Simulation summary

[r²SCAN] Ni3Rh3Pt (space group R-3, rhombohedral): mean Ni Bader volume = 10.5 Å^3, mean Rh Bader volume = 14.0 Å^3, mean Pt Bader volume = 16.3 Å^3
[r²SCAN] CaLa3Pt8 (space group R3m, rhombohedral): mean Ca Bader volume = 12.7 Å^3, mean La Bader volume = 19.7 Å^3, mean Pt Bader volume = 20.5 Å^3